Relaxed structures from a DFT study of these cases:
- bis(cyclopentadienyl)ruthenium adsorbed on amorphous Si3N4 with 4.3 F and 4.3 NH per nm²
- the reaction N-H* + RuCp2 → N-Ru(C5H5)* + CpH (RuCp2 = bis(cyclopentadienyl)ruthenium) on amorphous Si3N4 with 4.3 F and 4.3 NH per nm²
- the reaction RuCp2 → Ru(C5H5)* + C5H5* (opening one of the surface's Si-N bonds; RuCp2 = bis(cyclopentadienyl)ruthenium) on amorphous Si3N4 with 4.3 F and 4.3 NH per nm²

They can include metastable forms and reference structures, such as a clean host or a free molecule. Learned potentials proposed many of the starting structures, and made any amorphous part.

A slab (C10F5H28N41RuSi31), relaxed in r2SCAN+rVV10 with the first 39 atoms held:
116
Lattice="10.7284 0 0 0.5929 10.8538 0 0 0 30" pbc="T T F"
H 2.188 4.547 6
H 5.754 2.33 6.18
H 10.494 4.26 6.169
H 3.997 7.335 6.398
H 6.981 8.052 6.418
H 3.483 2.948 6.589
H 6.258 10.457 6.727
H 5.228 4.858 6.786
Si 1.007 4.578 6.898
H 1.956 8.568 7.009
H 10.335 1.802 7.178
N 3.734 6.919 7.282
Si 5.192 1.868 7.478
N 3.711 2.662 7.536
N 8.811 6.255 7.483
H 2.967 10.382 7.474
N 5.474 0.144 7.553
H 8.732 0.884 7.606
H 11.187 8.916 7.608
N 0.959 6.191 7.706
Si 7.428 7.49 7.714
N 8.138 0.096 7.828
Si 4.791 5.75 7.882
Si 2.231 7.385 7.867
N 10.335 8.554 8.019
N 1.193 3.546 8.276
Si 10.277 6.88 8.401
N 3.258 10.443 8.433
Si 10.619 2.415 8.501
N 6.178 6.616 8.522
Si 6.696 0.455 8.708
N 6.376 2.136 8.84
Si 2.89 3.427 8.774
Si 9.291 9.658 8.783
Si 8.696 4.95 8.914
N 7.897 8.588 8.904
N 9.094 3.269 8.985
N 3.942 4.813 9.137
N 2.371 7.853 9.543
Si 2.268 0.8 9.616
N 0.544 1.14 9.561
Si 3.48 9.263 9.639
Si 7.495 3.033 9.816
N 9.795 5.96 9.792
N 7.269 4.739 9.883
N 3.09 2.269 10
N 4.98 8.644 10.032
Si 6.64 8.917 10.037
Si 6.419 6.199 10.212
N 7.105 10.531 10.348
N 9.643 10.513 10.313
Si 3.922 5.097 10.827
N 3.425 10.568 10.81
Si 10.527 0.252 10.891
Si 1.95 7.074 11.11
N 7.055 7.58 11.071
N 5.006 6.293 11.238
N 2.294 5.341 11.28
N 7.785 2.449 11.42
Si 10.014 5.751 11.461
Si 8.428 10.324 11.517
Si 3.661 2.454 11.629
N 4.643 3.805 11.643
Si 4.687 7.945 11.637
N 0.961 9.673 11.608
N 10.492 4.105 11.823
N 11.094 7.053 11.754
N 3.023 8 12.141
N 4.751 1.267 12.219
Si 9.423 2.74 12.232
N 10.479 1.354 12.256
Si 1.426 4.234 12.332
Si 4.374 10.707 12.268
Si 10.637 8.571 12.449
N 8.953 8.856 12.377
Si 6.467 1.746 12.487
N 8.701 6.019 12.533
Si 7.916 7.51 12.51
N 2.207 2.702 12.558
H 4.988 4.093 12.552
N 5.267 9.27 12.626
N 7.382 0.383 12.89
Si 2.124 9.368 12.859
Si 1.271 1.397 13.208
H 8.596 5.387 13.315
N 2.929 10.845 13.316
H 5.479 9.11 13.604
F 6.311 2.773 13.693
F 8.981 3.045 13.732
F 1.4 4.904 13.779
F 7.03 7.559 13.838
H 7.996 10.761 13.778
N 0.857 8.811 13.88
H 3.101 6.834 14.418
F 0.802 1.789 14.668
H 0.965 8.17 14.663
H 10.242 6.378 14.831
C 3.221 6.87 15.49
C 10.371 6.364 15.903
H 3.562 4.721 16.014
H 2.977 9.053 15.98
H 10.814 4.207 16.292
C 3.466 5.747 16.337
C 3.149 8.039 16.315
H 10.054 8.502 16.505
C 10.676 5.205 16.679
C 10.278 7.485 16.788
Ru 1.565 6.648 16.89
C 3.545 6.219 17.683
C 3.349 7.634 17.67
C 10.769 5.609 18.046
C 10.526 7.016 18.114
H 3.353 8.283 18.532
H 3.72 5.611 18.557
H 10.988 4.964 18.882
H 10.525 7.617 19.009

A slab (C10F5H28N41RuSi31), relaxed in r2SCAN+rVV10 with the first 39 atoms held:
116
Lattice="10.7284 0 0 0.5929 10.8538 0 0 0 30" pbc="T T F"
H 2.188 4.547 6
H 5.754 2.33 6.18
H 10.494 4.26 6.169
H 3.997 7.335 6.398
H 6.981 8.052 6.418
H 3.483 2.948 6.589
H 6.258 10.457 6.727
H 5.228 4.858 6.786
Si 1.007 4.578 6.898
H 1.956 8.568 7.009
H 10.335 1.802 7.178
N 3.734 6.919 7.282
Si 5.192 1.868 7.478
N 3.711 2.662 7.536
N 8.811 6.255 7.483
H 2.967 10.382 7.474
N 5.474 0.144 7.553
H 8.732 0.884 7.606
H 11.187 8.916 7.608
N 0.959 6.191 7.706
Si 7.428 7.49 7.714
N 8.138 0.096 7.828
Si 4.791 5.75 7.882
Si 2.231 7.385 7.867
N 10.335 8.554 8.019
N 1.193 3.546 8.276
Si 10.277 6.88 8.401
N 3.258 10.443 8.433
Si 10.619 2.415 8.501
N 6.178 6.616 8.522
Si 6.696 0.455 8.708
N 6.376 2.136 8.84
Si 2.89 3.427 8.774
Si 9.291 9.658 8.783
Si 8.696 4.95 8.914
N 7.897 8.588 8.904
N 9.094 3.269 8.985
N 3.942 4.813 9.137
N 2.371 7.853 9.543
Si 2.267 0.801 9.617
N 0.543 1.14 9.563
Si 3.481 9.264 9.64
Si 7.495 3.033 9.816
N 9.793 5.961 9.792
N 7.269 4.739 9.884
N 3.089 2.271 10.002
N 4.982 8.646 10.031
Si 6.642 8.917 10.039
Si 6.42 6.2 10.213
N 7.108 10.531 10.349
N 9.646 10.511 10.314
Si 3.924 5.097 10.827
N 3.423 10.569 10.811
Si 10.526 0.255 10.896
Si 1.952 7.075 11.106
N 7.058 7.579 11.073
N 5.006 6.295 11.235
N 2.297 5.342 11.288
N 7.785 2.447 11.42
Si 10.013 5.753 11.46
Si 8.431 10.324 11.519
Si 3.66 2.456 11.632
N 4.645 3.806 11.645
Si 4.69 7.947 11.636
N 0.953 9.681 11.633
N 11.095 7.054 11.746
N 10.49 4.105 11.815
N 3.023 8.009 12.127
N 4.749 1.267 12.221
Si 9.421 2.742 12.232
N 10.48 1.359 12.259
Si 1.421 4.235 12.332
Si 4.374 10.706 12.268
N 8.956 8.857 12.382
Si 6.466 1.745 12.487
N 8.707 6.023 12.54
Si 7.916 7.511 12.515
Si 10.638 8.562 12.456
N 2.208 2.706 12.564
H 4.989 4.1 12.554
N 5.27 9.271 12.625
N 7.384 0.384 12.891
Si 2.129 9.362 12.863
Si 1.272 1.398 13.212
H 8.613 5.395 13.327
N 2.929 10.842 13.319
H 5.454 9.094 13.608
F 6.309 2.772 13.694
F 8.977 3.052 13.73
F 1.37 4.91 13.778
F 7.037 7.563 13.844
H 7.974 10.749 13.773
N 0.874 8.769 13.89
H 3.417 6.405 13.965
H 1.015 8.077 14.616
F 0.807 1.788 14.673
C 3.955 6.541 14.888
H 4.728 4.488 15.343
H 3.656 8.731 15.341
C 4.636 5.526 15.625
C 4.072 7.77 15.616
H 11.009 6.079 15.731
H 1.442 3.851 16.655
C 0.839 6.005 16.651
C 5.169 6.123 16.808
Ru 2.992 6.316 16.819
C 4.823 7.508 16.804
C 1.452 4.813 17.145
H 0.75 8.076 17.504
H 5.74 5.616 17.571
C 1.086 7.054 17.589
H 5.082 8.229 17.563
C 2.075 5.126 18.392
C 1.85 6.51 18.666
H 2.621 4.437 19.018
H 2.196 7.05 19.534

A slab (C10F5H28N41RuSi31), relaxed in r2SCAN+rVV10 with the first 39 atoms held:
116
Lattice="10.7284 0 0 0.5929 10.8538 0 0 0 30" pbc="T T F"
H 2.188 4.547 6
H 5.754 2.33 6.18
H 10.494 4.26 6.169
H 3.997 7.335 6.398
H 6.981 8.052 6.418
H 3.483 2.948 6.589
H 6.258 10.457 6.727
H 5.228 4.858 6.786
Si 1.007 4.578 6.898
H 1.956 8.568 7.009
H 10.335 1.802 7.178
N 3.734 6.919 7.282
Si 5.192 1.868 7.478
N 3.711 2.662 7.536
N 8.811 6.255 7.483
H 2.967 10.382 7.474
N 5.474 0.144 7.553
H 8.732 0.884 7.606
H 11.187 8.916 7.608
N 0.959 6.191 7.706
Si 7.428 7.49 7.714
N 8.138 0.096 7.828
Si 4.791 5.75 7.882
Si 2.231 7.385 7.867
N 10.335 8.554 8.019
N 1.193 3.546 8.276
Si 10.277 6.88 8.401
N 3.258 10.443 8.433
Si 10.619 2.415 8.501
N 6.178 6.616 8.522
Si 6.696 0.455 8.708
N 6.376 2.136 8.84
Si 2.89 3.427 8.774
Si 9.291 9.658 8.783
Si 8.696 4.95 8.914
N 7.897 8.588 8.904
N 9.094 3.269 8.985
N 3.942 4.813 9.137
N 2.371 7.853 9.543
Si 2.267 0.799 9.618
N 0.542 1.139 9.562
Si 3.482 9.263 9.638
Si 7.495 3.033 9.817
N 9.795 5.959 9.792
N 7.269 4.74 9.882
N 3.084 2.271 10.004
N 4.979 8.638 10.027
Si 6.637 8.919 10.035
Si 6.418 6.199 10.21
N 7.104 10.532 10.343
N 9.645 10.508 10.313
Si 3.923 5.096 10.827
N 3.426 10.565 10.811
Si 10.524 0.254 10.893
Si 1.958 7.072 11.11
N 7.051 7.581 11.07
N 5.008 6.291 11.239
N 2.297 5.34 11.283
N 7.788 2.456 11.421
Si 10.021 5.752 11.459
Si 8.425 10.322 11.516
Si 3.657 2.457 11.635
N 4.644 3.804 11.642
Si 4.694 7.944 11.639
N 0.959 9.68 11.626
N 11.099 7.055 11.746
N 10.497 4.109 11.829
N 3.03 7.998 12.146
N 4.747 1.271 12.225
Si 9.422 2.744 12.23
N 10.478 1.358 12.256
Si 1.428 4.244 12.345
Si 4.376 10.71 12.27
Si 10.636 8.566 12.443
N 8.955 8.851 12.372
Si 6.467 1.743 12.49
H 4.994 4.091 12.549
N 8.71 6.021 12.534
Si 7.919 7.506 12.504
N 2.207 2.709 12.572
N 5.271 9.277 12.615
N 7.367 0.372 12.877
Si 2.131 9.361 12.862
Si 1.269 1.397 13.208
H 8.613 5.388 13.315
N 2.926 10.844 13.316
H 5.622 9.164 13.557
F 6.315 2.785 13.685
F 8.982 3.048 13.732
F 1.398 4.935 13.785
F 7.018 7.535 13.826
H 8.041 10.796 13.789
N 0.863 8.78 13.884
H 0.977 8.073 14.597
F 0.792 1.77 14.672
H 9.711 0.054 15.697
H 8.87 8.621 15.683
C 8.477 9.615 15.832
C 9.239 10.827 15.85
C 7.099 9.953 16.036
C 7.741 1.059 16.066
H 8.007 2.103 16.101
H 6.277 9.254 16.083
C 6.419 0.522 16.178
H 5.515 1.091 16.334
Ru 8.256 10.567 17.771
H 10.771 10.45 19.243
H 9.218 8.245 19.263
C 8.879 9.26 19.397
C 9.702 10.428 19.388
C 8.269 0.709 19.607
C 7.53 9.673 19.621
H 8.593 1.736 19.658
H 6.671 9.024 19.686
C 6.926 0.242 19.751
H 6.058 0.855 19.931

A slab (C10F5H28N41RuSi31), relaxed in r2SCAN+rVV10 with the first 39 atoms held:
116
Lattice="10.7284 0 0 0.5929 10.8538 0 0 0 30" pbc="T T F"
H 2.188 4.547 6
H 5.754 2.33 6.18
H 10.494 4.26 6.169
H 3.997 7.335 6.398
H 6.981 8.052 6.418
H 3.483 2.948 6.589
H 6.258 10.457 6.727
H 5.228 4.858 6.786
Si 1.007 4.578 6.898
H 1.956 8.568 7.009
H 10.335 1.802 7.178
N 3.734 6.919 7.282
Si 5.192 1.868 7.478
N 3.711 2.662 7.536
N 8.811 6.255 7.483
H 2.967 10.382 7.474
N 5.474 0.144 7.553
H 8.732 0.884 7.606
H 11.187 8.916 7.608
N 0.959 6.191 7.706
Si 7.428 7.49 7.714
N 8.138 0.096 7.828
Si 4.791 5.75 7.882
Si 2.231 7.385 7.867
N 10.335 8.554 8.019
N 1.193 3.546 8.276
Si 10.277 6.88 8.401
N 3.258 10.443 8.433
Si 10.619 2.415 8.501
N 6.178 6.616 8.522
Si 6.696 0.455 8.708
N 6.376 2.136 8.84
Si 2.89 3.427 8.774
Si 9.291 9.658 8.783
Si 8.696 4.95 8.914
N 7.897 8.588 8.904
N 9.094 3.269 8.985
N 3.942 4.813 9.137
N 2.371 7.853 9.543
Si 2.268 0.8 9.617
N 0.543 1.14 9.562
Si 3.482 9.262 9.637
Si 7.496 3.033 9.817
N 9.794 5.958 9.792
N 7.269 4.739 9.882
N 3.087 2.27 10.002
N 4.979 8.64 10.029
Si 6.638 8.917 10.036
Si 6.419 6.198 10.211
N 7.102 10.532 10.345
N 9.641 10.514 10.314
Si 3.923 5.097 10.827
N 3.428 10.567 10.81
Si 10.526 0.251 10.89
Si 1.955 7.073 11.11
N 7.055 7.579 11.069
N 5.008 6.293 11.239
N 2.295 5.341 11.283
N 7.787 2.454 11.422
Si 10.017 5.751 11.461
Si 8.421 10.326 11.518
Si 3.657 2.458 11.631
N 4.645 3.805 11.642
Si 4.689 7.944 11.637
N 0.967 9.669 11.598
N 11.096 7.054 11.745
N 10.494 4.107 11.833
N 3.028 7.998 12.146
N 4.747 1.273 12.22
Si 9.423 2.74 12.234
N 10.479 1.35 12.26
Si 1.428 4.245 12.346
Si 4.379 10.71 12.266
Si 10.636 8.57 12.432
N 8.954 8.857 12.371
Si 6.463 1.749 12.488
N 8.706 6.023 12.536
Si 7.919 7.511 12.505
N 2.207 2.71 12.566
H 4.987 4.093 12.552
N 5.271 9.274 12.616
N 7.354 0.372 12.883
Si 2.13 9.367 12.852
Si 1.275 1.4 13.209
H 8.629 5.404 13.332
N 2.93 10.845 13.313
H 5.557 9.138 13.577
F 6.314 2.777 13.693
F 8.982 3.028 13.738
F 1.399 4.932 13.786
F 7.033 7.559 13.835
H 8.042 10.809 13.799
N 0.85 8.821 13.862
H 9.495 0.149 14.699
F 0.807 1.784 14.671
H 0.887 8.268 14.704
H 9.049 8.628 15.488
C 9.571 10.809 15.625
C 9.039 9.548 16.051
H 2.481 10.236 16.071
H 9.031 1.947 16.636
C 8.743 0.907 16.663
H 1.606 7.82 16.953
C 2.033 10.025 17.031
C 8.485 9.724 17.357
Ru 10.623 10.17 17.405
C 1.554 8.758 17.488
C 8.077 0.236 17.735
H 8.003 8.961 17.949
H 1.452 1.177 18.02
C 1.206 0.127 18.066
H 7.765 0.682 18.666
C 1.022 8.932 18.803
C 1.175 10.307 19.16
H 0.591 8.159 19.42
H 0.875 10.756 20.094

A slab (C10F5H28N41RuSi31), relaxed in r2SCAN+rVV10 with the first 39 atoms held:
116
Lattice="10.7284 0 0 0.5929 10.8538 0 0 0 30" pbc="T T F"
H 2.188 4.547 6
H 5.754 2.33 6.18
H 10.494 4.26 6.169
H 3.997 7.335 6.398
H 6.981 8.052 6.418
H 3.483 2.948 6.589
H 6.258 10.457 6.727
H 5.228 4.858 6.786
Si 1.007 4.578 6.898
H 1.956 8.568 7.009
H 10.335 1.802 7.178
N 3.734 6.919 7.282
Si 5.192 1.868 7.478
N 3.711 2.662 7.536
N 8.811 6.255 7.483
H 2.967 10.382 7.474
N 5.474 0.144 7.553
H 8.732 0.884 7.606
H 11.187 8.916 7.608
N 0.959 6.191 7.706
Si 7.428 7.49 7.714
N 8.138 0.096 7.828
Si 4.791 5.75 7.882
Si 2.231 7.385 7.867
N 10.335 8.554 8.019
N 1.193 3.546 8.276
Si 10.277 6.88 8.401
N 3.258 10.443 8.433
Si 10.619 2.415 8.501
N 6.178 6.616 8.522
Si 6.696 0.455 8.708
N 6.376 2.136 8.84
Si 2.89 3.427 8.774
Si 9.291 9.658 8.783
Si 8.696 4.95 8.914
N 7.897 8.588 8.904
N 9.094 3.269 8.985
N 3.942 4.813 9.137
N 2.371 7.853 9.543
Si 2.268 0.801 9.617
N 0.544 1.139 9.563
Si 3.482 9.264 9.64
Si 7.495 3.033 9.816
N 9.792 5.962 9.791
N 7.269 4.739 9.884
N 3.089 2.271 10.003
N 4.982 8.645 10.03
Si 6.642 8.918 10.039
Si 6.421 6.2 10.212
N 7.109 10.531 10.35
N 9.648 10.509 10.314
Si 3.925 5.095 10.828
N 3.424 10.569 10.811
Si 10.527 0.253 10.896
Si 1.954 7.073 11.106
N 7.057 7.58 11.074
N 5.006 6.294 11.233
N 2.299 5.341 11.291
N 7.785 2.448 11.419
Si 10.014 5.751 11.459
Si 8.433 10.32 11.519
Si 3.661 2.457 11.633
N 4.648 3.806 11.647
Si 4.692 7.945 11.636
N 0.956 9.68 11.633
N 11.097 7.051 11.746
N 10.49 4.102 11.807
N 3.025 8.009 12.127
N 4.75 1.268 12.221
Si 9.422 2.742 12.229
N 10.481 1.358 12.259
Si 1.418 4.233 12.332
Si 4.375 10.706 12.268
N 8.96 8.854 12.38
Si 6.468 1.743 12.486
N 8.708 6.021 12.538
Si 7.92 7.509 12.514
Si 10.641 8.56 12.454
N 2.209 2.706 12.566
H 4.986 4.104 12.557
N 5.27 9.271 12.621
N 7.38 0.378 12.888
Si 2.131 9.362 12.863
Si 1.272 1.397 13.212
H 8.614 5.392 13.325
N 2.931 10.842 13.319
H 5.501 9.105 13.594
F 6.315 2.764 13.699
F 8.982 3.05 13.728
F 1.348 4.905 13.778
F 7.042 7.567 13.844
H 8.011 10.769 13.783
H 3.332 6.401 13.917
N 0.876 8.768 13.889
H 1.016 8.071 14.61
F 0.806 1.785 14.673
C 3.93 6.347 14.81
H 4.337 4.152 15.027
C 4.458 5.158 15.401
H 4.033 8.491 15.481
C 4.295 7.454 15.642
H 11.015 6.22 15.794
H 1.194 3.838 16.613
C 5.149 5.53 16.595
C 0.867 6.049 16.689
C 5.049 6.946 16.745
Ru 3.045 6.081 16.771
C 1.341 4.776 17.128
H 5.657 4.855 17.267
H 5.47 7.529 17.549
C 1.283 7.032 17.639
H 1.078 8.091 17.59
C 2.047 4.972 18.354
C 2.013 6.365 18.669
H 2.526 4.201 18.939
H 2.459 6.831 19.535

A slab (C10F5H28N41RuSi31), relaxed in r2SCAN+rVV10 with the first 39 atoms held:
116
Lattice="10.7284 0 0 0.5929 10.8538 0 0 0 30" pbc="T T F"
H 2.188 4.547 6
H 5.754 2.33 6.18
H 10.494 4.26 6.169
H 3.997 7.335 6.398
H 6.981 8.052 6.418
H 3.483 2.948 6.589
H 6.258 10.457 6.727
H 5.228 4.858 6.786
Si 1.007 4.578 6.898
H 1.956 8.568 7.009
H 10.335 1.802 7.178
N 3.734 6.919 7.282
Si 5.192 1.868 7.478
N 3.711 2.662 7.536
N 8.811 6.255 7.483
H 2.967 10.382 7.474
N 5.474 0.144 7.553
H 8.732 0.884 7.606
H 11.187 8.916 7.608
N 0.959 6.191 7.706
Si 7.428 7.49 7.714
N 8.138 0.096 7.828
Si 4.791 5.75 7.882
Si 2.231 7.385 7.867
N 10.335 8.554 8.019
N 1.193 3.546 8.276
Si 10.277 6.88 8.401
N 3.258 10.443 8.433
Si 10.619 2.415 8.501
N 6.178 6.616 8.522
Si 6.696 0.455 8.708
N 6.376 2.136 8.84
Si 2.89 3.427 8.774
Si 9.291 9.658 8.783
Si 8.696 4.95 8.914
N 7.897 8.588 8.904
N 9.094 3.269 8.985
N 3.942 4.813 9.137
N 2.371 7.853 9.543
Si 2.268 0.8 9.617
N 0.543 1.14 9.562
Si 3.482 9.262 9.637
Si 7.496 3.033 9.817
N 9.794 5.958 9.792
N 7.269 4.739 9.882
N 3.087 2.27 10.002
N 4.979 8.64 10.029
Si 6.638 8.917 10.036
Si 6.419 6.198 10.211
N 7.102 10.532 10.345
N 9.641 10.514 10.314
Si 3.923 5.097 10.827
N 3.428 10.567 10.809
Si 10.526 0.25 10.889
Si 1.955 7.073 11.11
N 7.055 7.579 11.069
N 5.007 6.293 11.238
N 2.295 5.341 11.283
N 7.787 2.454 11.422
Si 10.017 5.751 11.461
Si 8.421 10.326 11.517
Si 3.658 2.458 11.631
N 4.645 3.805 11.642
Si 4.689 7.944 11.637
N 0.968 9.668 11.596
N 11.096 7.054 11.744
N 10.494 4.107 11.833
N 3.028 7.998 12.146
N 4.748 1.272 12.22
Si 9.423 2.74 12.233
N 10.48 1.35 12.26
Si 1.428 4.245 12.346
Si 4.379 10.71 12.265
Si 10.635 8.57 12.431
N 8.954 8.857 12.37
Si 6.464 1.749 12.488
N 8.706 6.023 12.535
Si 7.919 7.511 12.505
N 2.207 2.71 12.566
H 4.987 4.093 12.552
N 5.271 9.274 12.616
N 7.356 0.372 12.883
Si 2.129 9.367 12.851
Si 1.275 1.399 13.208
H 8.629 5.404 13.332
N 2.931 10.845 13.313
H 5.553 9.137 13.579
F 6.315 2.778 13.693
F 8.983 3.027 13.738
F 1.4 4.932 13.787
F 7.033 7.559 13.835
H 8.04 10.807 13.799
N 0.849 8.824 13.861
H 9.498 0.153 14.704
F 0.808 1.784 14.671
H 0.88 8.281 14.71
H 9.035 8.633 15.476
C 9.583 10.807 15.633
H 2.495 10.206 16.046
C 9.042 9.548 16.05
C 8.776 0.895 16.685
H 9.075 1.932 16.667
H 1.61 7.781 16.893
C 2.052 9.981 17.005
C 1.567 8.71 17.443
C 8.503 9.714 17.364
Ru 10.646 10.136 17.397
C 8.114 0.219 17.755
H 1.494 1.115 18.029
H 8.019 8.949 17.952
C 1.24 0.067 18.058
H 7.816 0.657 18.695
C 1.045 8.865 18.765
C 1.211 10.232 19.145
H 0.613 8.084 19.371
H 0.921 10.667 20.088

A slab (C5F5H22N41RuSi31), relaxed in r2SCAN+rVV10 with the first 39 atoms held:
105
Lattice="10.7284 0 0 0.5929 10.8538 0 0 0 30" pbc="T T F"
H 2.188 4.547 6
H 5.754 2.33 6.18
H 10.494 4.26 6.169
H 3.997 7.335 6.398
H 6.981 8.052 6.418
H 3.483 2.948 6.589
H 6.258 10.457 6.727
H 5.228 4.858 6.786
Si 1.007 4.578 6.898
H 1.956 8.568 7.009
H 10.335 1.802 7.178
N 3.734 6.919 7.282
Si 5.192 1.868 7.478
N 3.711 2.662 7.536
N 8.811 6.255 7.483
H 2.967 10.382 7.474
N 5.474 0.144 7.553
H 8.732 0.884 7.606
H 11.187 8.916 7.608
N 0.959 6.191 7.706
Si 7.428 7.49 7.714
N 8.138 0.096 7.828
Si 4.791 5.75 7.882
Si 2.231 7.385 7.867
N 10.335 8.554 8.019
N 1.193 3.546 8.276
Si 10.277 6.88 8.401
N 3.258 10.443 8.433
Si 10.619 2.415 8.501
N 6.178 6.616 8.522
Si 6.696 0.455 8.708
N 6.376 2.136 8.84
Si 2.89 3.427 8.774
Si 9.291 9.658 8.783
Si 8.696 4.95 8.914
N 7.897 8.588 8.904
N 9.094 3.269 8.985
N 3.942 4.813 9.137
N 2.371 7.853 9.543
Si 2.27 0.801 9.615
N 0.547 1.144 9.559
Si 3.479 9.264 9.64
Si 7.495 3.032 9.816
N 9.793 5.958 9.793
N 7.268 4.738 9.883
N 3.092 2.269 10
N 4.978 8.644 10.037
Si 6.64 8.915 10.039
Si 6.419 6.198 10.213
N 7.104 10.53 10.346
N 9.644 10.523 10.308
Si 3.922 5.096 10.827
N 3.426 10.571 10.81
Si 10.532 0.251 10.884
Si 1.952 7.071 11.11
N 7.059 7.577 11.071
N 5.005 6.294 11.239
N 2.294 5.338 11.282
N 7.785 2.446 11.421
Si 10.016 5.754 11.462
Si 8.431 10.334 11.511
Si 3.657 2.455 11.63
N 4.645 3.803 11.643
Si 4.678 7.944 11.64
N 0.969 9.67 11.59
N 11.094 7.058 11.741
N 10.491 4.109 11.834
N 3.019 7.996 12.148
N 4.744 1.266 12.225
Si 9.423 2.74 12.231
N 10.479 1.352 12.253
Si 1.427 4.242 12.347
Si 4.366 10.706 12.269
Si 10.639 8.572 12.439
N 8.955 8.867 12.368
Si 6.461 1.749 12.484
N 8.699 6.021 12.533
Si 7.926 7.516 12.506
N 2.206 2.704 12.559
H 4.983 4.093 12.554
N 5.265 9.27 12.627
N 7.384 0.39 12.89
Si 2.11 9.353 12.869
Si 1.268 1.398 13.204
N 2.918 10.838 13.32
H 8.678 5.441 13.362
H 5.464 9.11 13.607
F 6.309 2.773 13.695
F 8.981 3.021 13.738
H 7.915 10.715 13.746
F 1.403 4.917 13.789
F 7.053 7.581 13.848
N 0.855 8.741 13.891
F 0.805 1.814 14.662
H 8.821 0.937 15.296
H 8.225 9.318 15.5
Ru 11.032 9.489 15.604
C 9.055 0.155 16.004
C 9.036 9.708 16.1
C 10.077 0.224 17.002
H 10.76 1.048 17.133
C 9.696 8.993 17.163
H 9.487 7.979 17.467
C 10.69 9.848 17.719
H 0.658 9.583 18.498

A slab (C5F5H22N41RuSi31), relaxed in r2SCAN+rVV10 with the first 39 atoms held:
105
Lattice="10.7284 0 0 0.5929 10.8538 0 0 0 30" pbc="T T F"
H 2.188 4.547 6
H 5.754 2.33 6.18
H 10.494 4.26 6.169
H 3.997 7.335 6.398
H 6.981 8.052 6.418
H 3.483 2.948 6.589
H 6.258 10.457 6.727
H 5.228 4.858 6.786
Si 1.007 4.578 6.898
H 1.956 8.568 7.009
H 10.335 1.802 7.178
N 3.734 6.919 7.282
Si 5.192 1.868 7.478
N 3.711 2.662 7.536
N 8.811 6.255 7.483
H 2.967 10.382 7.474
N 5.474 0.144 7.553
H 8.732 0.884 7.606
H 11.187 8.916 7.608
N 0.959 6.191 7.706
Si 7.428 7.49 7.714
N 8.138 0.096 7.828
Si 4.791 5.75 7.882
Si 2.231 7.385 7.867
N 10.335 8.554 8.019
N 1.193 3.546 8.276
Si 10.277 6.88 8.401
N 3.258 10.443 8.433
Si 10.619 2.415 8.501
N 6.178 6.616 8.522
Si 6.696 0.455 8.708
N 6.376 2.136 8.84
Si 2.89 3.427 8.774
Si 9.291 9.658 8.783
Si 8.696 4.95 8.914
N 7.897 8.588 8.904
N 9.094 3.269 8.985
N 3.942 4.813 9.137
N 2.371 7.853 9.543
Si 2.269 0.801 9.615
N 0.545 1.143 9.56
Si 3.479 9.264 9.64
Si 7.495 3.033 9.816
N 9.796 5.956 9.79
N 7.269 4.739 9.884
N 3.09 2.269 10
N 4.978 8.642 10.034
Si 6.639 8.917 10.039
Si 6.42 6.2 10.212
N 7.106 10.531 10.349
N 9.645 10.515 10.31
Si 3.924 5.095 10.827
N 3.427 10.57 10.809
Si 10.531 0.25 10.887
Si 1.953 7.071 11.11
N 7.057 7.58 11.071
N 5.008 6.292 11.24
N 2.296 5.337 11.283
N 7.785 2.449 11.421
Si 10.019 5.75 11.459
Si 8.432 10.325 11.515
Si 3.659 2.451 11.63
N 4.645 3.801 11.643
Si 4.68 7.943 11.639
N 0.968 9.674 11.602
N 11.094 7.055 11.738
N 10.496 4.107 11.832
N 3.02 7.996 12.148
N 4.746 1.263 12.225
Si 9.424 2.738 12.231
N 10.477 1.352 12.254
Si 1.431 4.235 12.34
Si 4.365 10.703 12.27
Si 10.643 8.566 12.444
N 8.959 8.859 12.376
Si 6.463 1.743 12.485
N 8.703 6.02 12.528
Si 7.925 7.512 12.505
N 2.207 2.698 12.561
H 4.986 4.089 12.553
N 5.267 9.269 12.623
N 7.382 0.382 12.888
Si 2.11 9.35 12.879
Si 1.268 1.391 13.206
H 8.574 5.369 13.29
N 2.919 10.834 13.32
H 5.495 9.117 13.597
F 6.312 2.77 13.694
F 8.979 3.049 13.731
F 1.416 4.904 13.79
F 7.042 7.558 13.843
H 8.002 10.76 13.777
N 0.858 8.736 13.89
F 0.796 1.782 14.666
H 10.082 5.49 15.131
Ru 0.533 8.002 15.668
C 10.295 6.179 15.934
H 8.493 7.526 16.009
C 9.46 7.254 16.405
H 1.604 5.525 16.587
C 0.76 6.184 16.725
C 10.137 7.892 17.498
C 0.649 7.232 17.689
H 9.788 8.755 18.043
H 1.415 7.524 18.391
